Calculated properties

- surface-chlorinated α-Al$_2$O$_3$(0001) with terminal Cl and bridging OH coverages of 5.1 and 5.1 nm⁻², respectively, etch step *AlCl + HF(g) → *AlCl-F + H (on 1 O) (HF splitting its H-F bond), periodic slab with a lateral area of 1.37 nm²: r2SCAN+rVV10 (remark: charges from the smooth valence density) net charge of the gas-derived atoms from Bader analysis of the adsorbed product state -0.14 e
- clean (110)-oriented AlAs surface, reaction H2S(g) → SH* + H* (dissociative adsorption; SH goes to the Al atom and H to the As atom) at two bonded surface atoms (bare Al and bare As), periodic cell with a 1.36 nm² cross section: r2SCAN+rVV10 (remark: charges from the smooth valence density) Bader charge summed over the atoms from the gas phase, transition state -0.45 e, adsorbed-product Bader charge summed over the atoms from the gas -0.95 e